DFT results

formula, system, functional, remark, "core-level Pt 4f7/2 binding energy (from the Fermi level, calibrated to one measured line) [eV]", core-level Pt 4f7/2 binding-energy shift (relative to the substrate's own line) [eV], initial-state part of the Pt 4f7/2 shift (relative to the substrate's own line) [eV], final-state (screening) part of the Pt 4f7/2 shift (relative to the substrate's own line) [eV]
bare Pt(111), "surface Pt atom (bonded to H and 9 Pt; level with the adsorbate-free surface's top heavy atom; one of 3 alike) beside reacted SiHCl3 (split into Cl3Si (on Pt) and H (on Pt)), coverage 0.94 per nm²", r2SCAN ΔSCF on r2SCAN+rVV10 geometries, "its lab check passed, but had no case like this; other products may be lower", 70.84, -0.22, -0.41, 0.19